Simulation summary

When the reaction Al(Me2amd)2* + H(Me2amd)(g) → Al(Me2amd)3* + H* (on O) (Me2amd = N,N'-dimethylacetamidinate) at a top Al atom (originally bonded to 3 O) on amorphous Al2O3 with an unpassivated surface (in-plane supercell area: 1.11 nm2) is calculated with RPBE//r²SCAN+rVV10 (remark: not checked against measurements; a state may be metastable; crowded by its periodic images; one patch of a glass that a learned potential made), the energy change on ligand uptake is 0.96 eV.
We ran rev-vdW-DF2//r²SCAN+rVV10 on the reaction Al(acac)2* + F* + Hacac(g) → Al(acac)3* + HF(g) at a top Al atom (originally bonded to 5 F) on five-coordinate site of α-AlF3(01-12) (in-plane supercell area: 1.92 nm2) (remark: not checked against measurements; a state may be metastable) and found that its energy change on ligand uptake is 1.35 eV.